First-principles data

Q: What does optB88-vdW give for the point defect As<sub>O</sub> (site 1 of 9) in rhombohedral alite (Ca<sub>3</sub>SiO<sub>5</sub>) (site fraction 1/15) (remark: doubtful: it includes the strain energy of another functional's geometry)?
A: The substitution energy E<sub>sub</sub> is 7.73 eV.

Q: What does DFT-LDA give for the point defect Hg<sub>In</sub> in AgInTe<sub>2</sub> [R-3m] (site fraction 1/7) (remark: doubtful: it includes the strain energy of another functional's geometry)?
A: The substitution energy E<sub>sub</sub> is 0.61 eV.

Q: What does DFT (PBE) give for F substituting for O in rutile-type ZrO2 [P42/mnm] (1 in 16) (remark: doubtful: it includes the strain energy of another functional's geometry)?
A: The substitution energy E<sub>sub</sub> is 0.98 eV.

Task: estimate the r2SCAN meta-GGA result for F substituting for O in Al6O [R-3m] (1 in 4).
Answer: substitution energy E<sub>sub</sub> 1.69 eV

Task: estimate the SevenNet-0 (machine-learned potential) result for a zinc atom occupying a boron lattice site in In2BAs3 [P3m1, No. 156] (ε_biaxial = +3%, strain plane (0001) in the ordered-cell basis, doping level 1/4) (remark: doubtful: the cells may differ in a second way, such as a distortion that only some of them made, so their differences needn't come from the stated change).
Answer: substitution energy E<sub>sub</sub> -3.06 eV

Q: What does MACE-MPA-0 (machine-learned potential) give for the point defect Cu<sub>Ni</sub> in FeNiB<sub>2</sub> [Amm2] (site fraction 1/6)?
A: The substitution energy E<sub>sub</sub> is 0.94 eV.

Q: What does SevenNet-0 (machine-learned potential) give for the point defect I<sub>S</sub> (site 4 of 4) in NbWMo<sub>2</sub>S<sub>8</sub> [Pmm2] (site fraction 1/16) (remark: doubtful: it includes the strain energy of another functional's geometry)?
A: The substitution energy E<sub>sub</sub> is 0.75 eV.

Q: What does r2SCAN meta-GGA give for Ge substituting for Al (next to 8 Al, 1 Nb and 3 Ti) in TiNbAl6 [C2/m] (1 in 18)?
A: The substitution energy E<sub>sub</sub> is 0.21 eV.

Q: What does PBEsol+D3(BJ) give for C substituting for N (site 1 of 2) in β-Si3N4 [P63/m] (1 in 16) (remark: doubtful: it includes the strain energy of another functional's geometry)?
A: The substitution energy E<sub>sub</sub> is 3.95 eV.

Q: What does DFT (PBE) give for the point defect Cd<sub>Al</sub> (site 2 of 2) in D022 ZrAl<sub>3</sub> (site fraction 1/27)?
A: The substitution energy E<sub>sub</sub> is 1.02 eV.

Q: What does DFT (PBEsol) give for the point defect Gd<sub>Y</sub> in hexagonal Laves phase YOs<sub>2</sub> (site fraction 1/12)?
A: The substitution energy E<sub>sub</sub> is 0.17 eV.

Q: What does DFT (PBEsol) give for P substituting for Si (site 8 of 10) in Sn2GeSi5 [Cm] (1 in 30) (remark: doubtful)?
A: The substitution energy E<sub>sub</sub> is 0.29 eV.